HSEsol predicts that Mg3Ti2O7 in C2/m has a total magnetic moment per atom of 0.0 μ_B/atom.
r2SCAN+U gives AgFeO₂ (silver ferrite) in Pna2₁, No. 33 a total magnetic moment per atom of 0.0 μ_B/atom.
DFT (r2SCAN) predicts that TiThN₃ in Pbam, No. 55 has a total magnetic moment per atom of 0.0 μ_B/atom.
DFT (PBE) predicts that cubic perovskite potassium metavanadate has a total magnetic moment per atom of 0.0 μ_B/atom.
r2SCAN+rVV10 predicts that CuCrBr5 in C2/m has a total magnetic moment per atom of 0.0 μ_B/atom.
r2SCAN+rVV10 predicts that Cr₆Cs₄S₇ in P-6m2, No. 187 has a total magnetic moment per atom of 0.0 μ_B/atom.
rev-vdW-DF2 gives Ti2ZnH2 in I4/mmm a total magnetic moment per atom of 0.0 μ_B/atom.
DFT (r2SCAN) predicts that NiThP in P4/nmm, No. 129 has a total magnetic moment per atom of 0.0 μ_B/atom.
DFT (r2SCAN) gives Ti2O in Pnnm a total magnetic moment per atom of 0.0 μ_B/atom.
r2SCAN+rVV10 gives Au₃Na₂CsS₃ in Pmma, No. 51 a total magnetic moment per atom of 0.0 μ_B/atom.
r2SCAN+rVV10 predicts that ordered Ba₀.₅Ca₀.₅CO₃ in R3m, No. 160 has a total magnetic moment per atom of 0.0 μ_B/atom.
DFT (r2SCAN) predicts that Bi2O3 in P-3m1 has a total magnetic moment per atom of 0.0 μ_B/atom.
r2SCAN+D4 gives PI₄Br in R3m, No. 160 a total magnetic moment per atom of 0.0 μ_B/atom.
DFT (PBE) gives MgH₂P₂O₅ in I4₁, No. 80 a total magnetic moment per atom of 0.0 μ_B/atom.
DFT (PBE) gives Cu₂W₂Ti in P4/nmm, No. 129 a total magnetic moment per atom of 0.0 μ_B/atom.
DFT (r2SCAN) predicts that SnPtBa₃ in Pnma, No. 62 has a total magnetic moment per atom of 0.0 μ_B/atom.
hybrid DFT (HSE06) predicts that LiHfPdGa in F-43m has a total magnetic moment per atom of 0.0 μ_B/atom.
r2SCAN+rVV10 gives ScNa₃Cs₂Te₄ in C222, No. 21 a total magnetic moment per atom of 0.0 μ_B/atom.
r2SCAN+rVV10 predicts that Li₃BF₂ in P-6m2, No. 187 has a total magnetic moment per atom of 0.0 μ_B/atom.
DFT (r2SCAN) predicts that FeSeS in Pmn2₁, No. 31 has a total magnetic moment per atom of 0.0 μ_B/atom.
HSEsol predicts that zinc-blende ZnSe has a total magnetic moment per atom of 0.0 μ_B/atom.
DFT (r2SCAN) predicts that LaCuO2 in Pa-3 has a total magnetic moment per atom of 0.0 μ_B/atom.
hybrid DFT (HSE06) predicts that CsInHfF6 in P3m1 has a total magnetic moment per atom of 0.0 μ_B/atom.
DFT (PBE) predicts that Zr₅Sb₃ in P6₃/mcm, No. 193 has a total magnetic moment per atom of 0.0 μ_B/atom.
DFT (PBE) predicts that rhombohedral yttrium oxyfluoride in R-3m, No. 166 has a total magnetic moment per atom of 0.0 μ_B/atom.
DFT (PBE) gives LaAuS in Pnma a total magnetic moment per atom of 0.0 μ_B/atom.
DFT (r2SCAN) gives CuCo₉Fe₆ in P4/mmm, No. 123 a total magnetic moment per atom of 2.1 μ_B/atom.
r2SCAN+rVV10 gives CaRu2SiAs in P4/nmm a total magnetic moment per atom of 0.0 μ_B/atom.
DFT (r2SCAN) gives Ta₂ZrSi₆ in C222, No. 21 a total magnetic moment per atom of 0.0 μ_B/atom.
DFT (PBE) predicts that NiW₂Ta₂ in I4/mmm, No. 139 has a total magnetic moment per atom of 0.1 μ_B/atom.
r2SCAN+rVV10 gives RbCuSb2Se4 in Cmcm a total magnetic moment per atom of 0.0 μ_B/atom.
DFT (r2SCAN) predicts that AlLa₂Ca in Cmcm, No. 63 has a total magnetic moment per atom of 0.0 μ_B/atom.